Within DD-RSH-CAM, SrHfO$_3$ (R$\bar{3}$c, no. 167) is found to have a computed band gap of 6.93 eV. When SrHfO3 (cubic perovskite, Pm-3m) is measured, the band gap is 6.1 eV.
La$_3$Ta$_2$N$_5$O$_2$ (I4/mmm, no. 139) was studied in EV93, where its m$_e$* equals 0.19 m_e.
Pd$_7$Ge$_2$Si$_2$ (P3m1, no. 156) was studied in r²SCAN+rVV10, where its N(E) within ~0.4 eV of E$_F$ equals 0.307 states/eV per atom.
Within SevenNet-l3i5 (machine-learned potential), Cr$_2$Pt$_3$ (I4/mmm, no. 139) is found to have a modulus of rigidity (Hill average) of 74.28 GPa, an isotropic Young's modulus in the Voigt–Reuss–Hill (VRH) scheme of 195.9 GPa, a second-order elastic constant C$_{11}$ of 322.6 GPa, a second-order elastic constant C$_{12}$ of 79.31 GPa, a second-order elastic constant C$_{13}$ of 135.8 GPa and a second-order elastic constant C$_{33}$ of 273.1 GPa.
Ac$_2$SeTeF$_2$ (P$\bar{3}$m1, no. 164) was studied in PBEsol, where its static dielectric constant κ equals 16.6.
Within PBEsol, CsAuS (Cmcm, no. 63) is found to have an average volume per atom of 32.6 Å³ per atom.
Within HSE06, AgSbSn (R$\bar{3}$m, no. 166) is found to have a computed band gap of 0.00 eV.
Within r²SCAN+D4+SOC, Xe (Fm$\bar{3}$m, no. 225) (started as R-3m) is found to have an average volume per atom of 62.2 Å³ per atom.